Calculated properties

[B2GP-PLYP-D3(BJ)//ωB97X-D3(BJ)] gaseous AlH2(OH), name: dihydrido(hydroxo)aluminium (remark: not checked against measurements; the ion is at best metastable): adiabatic electron affinity = -0.02 eV, anion vertical detachment energy = 0.74 eV
[r2SCAN] wurtzite Al₀.₈₃Sc₀.₁₇N doped with 12.5% La on the cation sites, zero stress, single Al₃₄Sc₈La₆N₄₈ SQS, lowest-energy unconstrained switching path found, 48 f.u. reversed (remark: not checked against measurements): switching barrier = 21.2 meV per formula unit